DFT results

Compound & Space group & Functional & Result \\
\hline
BiLa$_{4}$S$_{2}$Sb & P2/m & r²SCAN+rVV10 & S 3p-band center vs. E$_{F}$ (occupied states) -4.47 eV \\
Cl$_{9}$Mn$_{2}$RbTl$_{3}$ & P$\bar{3}$m1 & r²SCAN+U+rVV10 & Mn 3d-band center vs. E$_{F}$ (occupied states) -3.68 eV; Cl 3p PDOS per atom integrated over occupied states 5.5; Cl 3p-band center vs. E$_{F}$ (occupied states) -2.45 eV \\
Ag$_{5}$Ba$_{2}$S$_{6}$Yb & C2/m & r2SCAN & Yb 4f-band center vs. E$_{F}$ (occupied states) -1.36 eV; S 3p PDOS per atom integrated over occupied states 5.1; S 3p-band center vs. E$_{F}$ (occupied states) -2.46 eV \\
P$_{2}$Se$_{3}$Sn$_{6}$Te & C2/m & r²SCAN+rVV10 & Te 5s-band center vs. E$_{F}$ (occupied states) -11.69 eV; Te 5p PDOS per atom integrated over occupied states 4.2; Te 5p-band center vs. E$_{F}$ (occupied states) -3.35 eV; Se 4p PDOS per atom integrated over occupied states 4.5; Se 4p-band center vs. E$_{F}$ (occupied states) -3.31 eV \\